| compound | space group | case | theory | remark | result |
|---|---|---|---|---|---|
| Si(100)-(2×1), with one H on each dimer atom | - | etch step (*O)(*Si)(*SiH)SiH + HCl(g) → (*O)(*SiH)SiHCl + *SiH (HCl breaking the Si-Si back bond; O inserted in one of its back bonds), 1.18 nm² cell | r2SCAN+rVV10 | not checked against measurements | reactant adsorption energy (negative if bound) -0.30 eV |
| IrO2(110)-supported Co_3 cluster (bare support) | - | lowest-energy geometry found, no chemical reaction with the support | r2SCAN+rVV10 | this method missed its lab check; may include a change of the surface itself; rests on an intact structure that is metastable against reacting with the surface; the thin slab distorts | per-atom dissociation energy of the supported cluster into isolated adatoms 0.38 eV; energy required to detach a single atom from the cluster onto the bare surface as an isolated adatom 0.54 eV; per-atom atomisation energy of the adsorbed cluster into gas-phase atoms, leaving the clean slab 4.41 eV |
| amorphous oxide of In and Zn in the atomic ratio 1:5 | - | O atom (bonded to 4 Zn; 3.38 Å from the defect) at interstitial H (charge +1; as a hydroxyl; nearest metals Zn at 2.3 Å, Zn at 2.4 Å, In at 2.5 Å, In at 2.7 Å and Zn at 2.9 Å) | HSE06 on r2SCAN geometries | such values missed their lab check; a learned potential made the glass | ¹⁷O C_Q -1.76 MHz |
| amorphous 2:1:3 indium-gallium-zinc oxide | - | 11 non-hydroxyl O atoms (those within 4 Å of the defect) at interstitial H (charge +1; as a hydroxyl; nearest metals Zn at 2.5 Å, Zn at 2.5 Å, Zn at 2.6 Å, In at 2.7 Å and In at 3.2 Å) | r2SCAN | not checked against measurements; a learned potential made the glass; includes a lasting rearrangement of the glass; without the cell's charged background, about 0.2 eV higher per unit of positive charge | mean initial-state chemical shift in O 1s binding energy with respect to the same sites in the defect-free host 0.12 eV |
| gas-phase oxidative addition of SiH2Cl2 to Mo(CH2CHCHCH2)2 to form Mo(CH2CHCHCH2)2(SiH2Cl)Cl | - | - | transition-state theory with Eckart tunneling on ωB97M-V//ωB97X-D3(BJ) | this method missed its lab check on rates; in ωB97M-V at 300 °C it's limited by collisions, so only an upper bound; needs a change of spin, so may be far slower; another path, which needs no crossing of spins, may set the rate; overstated, as the saddle lies below the reactants; may be far slower at low pressure | log10(k_∞/k_coll) at 100 °C on the singlet surface 0.0; log10(k_∞/k_coll) at 200 °C on the singlet surface 0.0; log10(k_∞/k_coll) at 300 °C on the singlet surface 0.0; log10(k_∞/k_coll) at 400 °C on the singlet surface -0.4 |
| bare RuAl(110) surface | - | surface Ru atom (bonded to 6 Al and 4 Ru, and to Mg of the adsorbate; level with the adsorbate-free surface's top heavy atom; one of 2 alike) beside intact adsorbed MgCp2, θ = 1.00 nm⁻² | PBEsol ΔSCF on r2SCAN+rVV10 geometries | its lab check passed, but had no case like this; partly dissociated, with a bond stretched by over 18%; its calibration, in a metal, may not carry over; at best metastable, as a reacted form is lower | E_B(Ru 3d5/2) (E_F = 0, calibrated to one experimental line) 278.57 eV |
| a 5-atom Re cluster on bare θ-TaN(0001), ending in Ta | - | lowest flat-lying form | PBEsol | - | shortest Re-Re internuclear distance in the cluster 2.44 Å; nearest-neighbor distance to a surface Ta atom 2.49 Å; Q_Bader of the cluster -2.66 e; sum of the Hirshfeld spin moments of the cluster atoms 0.0 μB; cluster–support adhesion energy, E_adh (gas-phase cluster fixed in the adsorbed geometry as reference, positive for binding) 23.04 eV |
| rutile TiO2 | P4_2/mnm | W substitutional on Ti (W_Ti), charge 0, spin 1, about Cs symmetry, nucleus: O with 2 Ti at 1.96 to 2.02 Å and 1 W at 1.98 Å, 3.47 Å from the atom with the most spin, mean of 2 alike | r2SCAN on HSE06 geometries | - | ¹⁷O quadrupole coupling constant -1.48 MHz; atomic spin population (Voronoi partitioning) 0.042 electrons |